When ScN (Fm-3m) is measured, the Debye temperature is 721 K. zinc blende scandium(III) nitride was studied in MACE-MPA-0 (machine-learned potential), where its longitudinal speed of sound in a polycrystal equals 7.680 km/s, its transverse speed of sound in a polycrystal equals 3.498 km/s and its elastic Debye temperature equals 478.9 K.
Within PET-MAD-S 1.6 (machine-learned potential), CsCl-type InRh [Pm-3m] is found to have a longitudinal speed of sound in a polycrystal of 4.354 km/s, a transverse speed of sound in a polycrystal of 2.133 km/s and an elastic Debye temperature of 280.2 K.